DFT results

Formula & Symmetry & Case & Functional & Calculated bandgap [eV] \\
\hline
BaInSnP2 & P-3m1 & - & r2SCAN & 0.24 \\
intermetallic ZrPtBi & F$\bar{4}$3m, No. 216 & - & r2SCAN & 0.00 \\
Li6MgTiN4 & P-43m & - & r2SCAN & 3.37 \\
potassium bromide (KBr$_{3}$) & Pbcn, No. 60 & - & DD-r2SCANH with spin-orbit coupling & 4.13 \\
V6RhSi & Pm-3 & - & r2SCAN & 0.00 \\
strontium platinum phosphide (SrPtP) & P$\bar{6}$m2, No. 187 & - & r2SCAN & 0.00 \\
SbPO4 & P21/m & - & HSE06 & 5.24 \\
beta-VO(PO$_{4}$) & - & - & r2SCAN & 2.00 \\
rhombohedral perovskite KNbO$_{3}$ & - & - & HSE06 & 3.68 \\
intermetallic Ca$_{4}$NiCd & F$\bar{4}$3m, No. 216 & - & r2SCAN & 0.00 \\
indium gallium sulfide (InGaS$_{2}$) & P6$_{3}$mc, No. 186 & - & r2SCAN+rVV10 & 1.48 \\
potassium thallium niobium oxide (KTlNb$_{2}$O$_{6}$) & R3m, No. 160 & - & r2SCAN & 1.75 \\
rubidium thallium vanadium oxide (Rb$_{2}$Tl$_{2}$V$_{2}$O$_{7}$) & P$\bar{3}$m1, No. 164 & - & r2SCAN & 2.71 \\
6H-Ba$_{3}$SrTa$_{2}$O$_{9}$ & - & start: HSE06 & GW (G0W0 from HSE06) & 6.77 \\
MgZrTc4 & F-43m & - & r2SCAN & 0.00 \\
MoO$_{2}$Br$_{2}$ & Cc, No. 9 & - & HSE06 & 2.19 \\